1. wurtzite GaN [P63mc], Be on Ga's site next to Zn on Ga's site, charge -1, spin 1/2, about C1 symmetry: r2SCAN on HSE06 geometries total spin population on the Be atoms -0.01 electrons, total spin population on the Ga atoms -0.01 electrons, total spin population on the N atoms 0.97 electrons, total spin population on the Zn atoms 0.04 electrons